Simulation summary

Hf2SnO5 in P21/c / r²SCAN / bulk modulus: 80 GPa
LiCa2CeSeS3 in Amm2 / r²SCAN / bulk modulus: 50 GPa
Ni3SnGe2 in P6/mmm / r²SCAN / bulk modulus: 143 GPa
Li13InNb14O28 in P3 / r²SCAN / bulk modulus: 159 GPa
Ca8Mg7Ge9O32 in P1 / r²SCAN / bulk modulus: 100 GPa
ThPt3 in P63/mmc / r²SCAN / bulk modulus: 186 GPa
HgZn4Ga16Ge3As24 in P2 / r²SCAN / bulk modulus: 70 GPa
TiTaCN in P63mc / r²SCAN / bulk modulus: 312 GPa
LiAl2SbO6 in R3 / r²SCAN / bulk modulus: 186 GPa
4H-zinc selenide / r²SCAN+rVV10 / bulk modulus: 68 GPa [experiment: ZnSe (F-43m): bulk modulus = 59 GPa (polycrystal, 298 K)]
VCr2C2H in P-3m1 / r²SCAN / bulk modulus: 185 GPa
Ga2BiSb in I-42d / r²SCAN+rVV10 / bulk modulus: 50 GPa
Ta3C2 in P63/mmc / r²SCAN / bulk modulus: 289 GPa
HfRu3Al2 in P-3m1 / r²SCAN / bulk modulus: 213 GPa
vanadium monoxide in C2/m / r²SCAN+U / bulk modulus: 172 GPa
HfGe7O16 in Fmmm / r²SCAN / bulk modulus: 246 GPa
Ho5Si2B8 in P4/mbm / r²SCAN / bulk modulus: 135 GPa
LiBiMg7Sn3O16 in P1 / r²SCAN / bulk modulus: 133 GPa
Rh2GaBi in P4/nmm / r²SCAN / bulk modulus: 48 GPa
CuAlSi2As4 in P-42m / r²SCAN+rVV10 / bulk modulus: 84 GPa
RbYMnTe3 in Cmcm / r²SCAN+rVV10 / bulk modulus: 23 GPa
HfSiAs in Pnma / r²SCAN / bulk modulus: 129 GPa
Nb3Al2C2 in I4/mmm / r²SCAN / bulk modulus: 190 GPa
CoIn2S4 in Fd-3m / r²SCAN+rVV10 / bulk modulus: 81 GPa